DFT results

* AuIn2Pd (space group P4/mmm, No. 123), at p = 10 GPa: DFT-HSE06 calculated Eg 0.00 eV
* CdPt3 (space group Pm-3m, No. 221), lattice fixed to that of Pt3In: AM05 wavenumber of the lowest-lying optical phonon at the Brillouin zone centre (negative if imaginary) 115.2 1/cm
* CLaMo2Si2 (space group P4/mmm, No. 123), uniaxially strained by +2.4% along [110]: vdW-DF3-opt2 mean atomic volume 16.4 Å³ per atom
* As4BeCdSi2 (space group I-4, No. 82): TASK hole effective mass mh* harmonically averaged over directions 0.247 m₀